{"formula": "orthorhombic ScAlN2(100) [wurtzite (11-20)]/hexagonal MoSe2(0001) interface", "xc": "r2SCAN+rVV10 with HSE06 band edges", "VBM of ScAlN2 relative to MoSe2 [eV]": 0.665, "CBM of ScAlN2 relative to MoSe2 [eV]": 3.47}